First-principles data

PBEsol ΔSCF on HSE06 geometries run on layer of (001)-oriented m-HfO2 with an amorphous SiO2 underlayer, Hf atom (bonded to 6 O at 2.02 to 2.22 Å; 2.4 Å from the defect's centre; 1.5 Å into the monoclinic HfO2 from the interface) at an O vacancy (charge -1; spin moment 1 μB; 0.2 Å into the monoclinic HfO2 from the interface) in a stack (remark: atoms' shifts narrowly missed their lab check; one small model of the interface; the frozen core made Hf's shifts 21% too large in test molecules) finished: Hf 4f core-level shift in the initial-state approximation, referenced to the average over interior sites of defect-free m-HfO2 = -0.59 eV, total minus initial-state Hf 4f binding-energy shift, both referenced to the average inside monoclinic HfO2 without the defect = -0.34 eV